compound & space group & theory & result & experimental value \\
\hline
Be$_{2}$OF$_{2}$ & I$\bar{4}$m2 & HSE06 hybrid DFT & calculated E$_{gap}$ 10.0 eV & - \\
cinnabar-type mercury(II) selenide & P3$_{1}$21 & HSE06 hybrid DFT & calculated E$_{g}$ (direct) 1.81 eV & HgSe (F-43m): band gap 0.0 eV (zero-gap material) \\
Cu₂TaPN₄ & Pc & HSE06 hybrid DFT & calculated E$_{gap}$ 2.6 eV & - \\
Cs$_{3}$FeO$_{3}$ & P$\bar{6}$2m & r2SCAN meta-GGA & maximum on-site magnetic moment 2.26 μ_B; saturation magnetic polarisation J$_{s}$ 0.00 T & - \\
Rb$_{2}$AgCuF$_{6}$ & Fm$\bar{3}$m & DFT (PBE) & magnetic moment 0.0 Bohr magnetons per atom & - \\
Rb3As7 & P21 & DD-RSH-CAM with spin-orbit coupling & calculated E$_{gap}$ 2.4 eV & - \\
Ba$_{2}$Be$_{2}$HfO$_{6}$ & R$\bar{3}$m & r2SCAN meta-GGA & enthalpy of formation -3.2 eV atom⁻¹ & - \\
YScPt2 & P4/mmm & r2SCAN meta-GGA & crystal density 11.23 g/cm3; energy above the lowest-energy combination of other phases 57 meV per atom; cohesive energy per atom 6.15 eV atom⁻¹; DOS(E$_{F}$) 0.52 per eV per atom & - \\
Ba2AsP5 & Cm & r2SCAN meta-GGA & average volume per atom 25 Å³/atom & - \\
LiPdS & P4/nmm & r2SCAN meta-GGA & magnetic moment 0.3 Bohr magnetons per atom & - \\
La$_{2}$NiCoO$_{6}$ & P2$_{1}$/c & r2SCAN+U & maximum on-site magnetic moment 1.54 μ_B; saturation magnetic polarisation J$_{s}$ 0.30 T; energetic preference for ferromagnetism over the lowest-lying alternative ordering 22 meV per magnetic atom & - \\
RuOCl2F & P42/mnm & r2SCAN meta-GGA & magnetic moment 0.0 Bohr magnetons per atom & - \\